DFT results

IGZO (InGaZnO4) (P2/m), fluorine interstitial (F(i)), Ga and Zn ordered in rows, charge -1, atom: Zn with 5 O at 1.99 to 2.30 Å and 1 F at 2.02 Å, 2.0 Å from the defect by HSE06 ΔSCF on r2SCAN geometries (remark: such values missed their lab check, which had only other elements) => Zn 2p core-level shift (CLS) referenced to the ideal bulk crystal -0.48 eV